Calculated properties

crystal  space group  case  method  density of states within about 0.4 eV of the Fermi level [states/eV per atom]
trigonal Hf₄S₄SeTe₃  P3m1, no. 156  O_S (site 2 of 4), 1 in 12  r2SCAN+D3(BJ)  0.217